Calculated properties

With GGA-PBEsol, we obtain for Mg₂O₈Sb₂Sr (R-3) a calculated bandgap of 1.84 eV.